DFT results

Hf3Ta2Ge3 [P63/mcm] by r²SCAN => states at the Fermi level per eV per atom of its element (Hf 5d) 0.68, states at the Fermi level per eV per atom of its element (Ta 5d) 0.77, states at the Fermi level per eV per atom of its element (Ge 4s) 0.015, states at the Fermi level per eV per atom of its element (Ge 4p) 0.062
tetragonal Y2Pd3AlSi4 [No. 115] by r²SCAN => states at the Fermi level per eV per atom of its element (Y 4d) 0.39, states at the Fermi level per eV per atom of its element (Pd 4d) 0.15, states at the Fermi level per eV per atom of its element (Al 3p) 0.12, states at the Fermi level per eV per atom of its element (Si 3p) 0.24
Hf3MnAl3Si2 [P-62m] by r²SCAN => states at the Fermi level per eV per atom of its element (Hf 5d) 0.68, states at the Fermi level per eV per atom of its element (Mn 3d) 0.73, states at the Fermi level per eV per atom of its element (Al 3p) 0.10, states at the Fermi level per eV per atom of its element (Si 3p) 0.077
C54 titanium digermanide [No. 70] by r²SCAN => states at the Fermi level per eV per atom of its element (Ti 3d) 0.68, states at the Fermi level per eV per atom of its element (Ge 4s) 0.015, states at the Fermi level per eV per atom of its element (Ge 4p) 0.12